Within r2SCAN meta-GGA, NbTe4 (P4/mcc) (+2.25% uniaxial strain along [001]) is found to have an energy relative to the unstrained cell of 3.956 meV/atom and a uniaxial stress, positive in tension of 1.883 GPa.

Au3V (I4/mmm) was studied in DFT (PBEsol) (remark: not the ground state), where its calculated band gap equals 0.00 eV.

Within r2SCAN meta-GGA, Cd2Zn3Te5 (I-4m2) is found to have a formation energy of -0.55 eV per atom.

BCo6Hf2 (Fm-3m) (+1.5% biaxial strain in the (001) plane, other dimensions held) was studied in DFT (PBEsol), where its magnetic moment equals 0.27 μB per atom.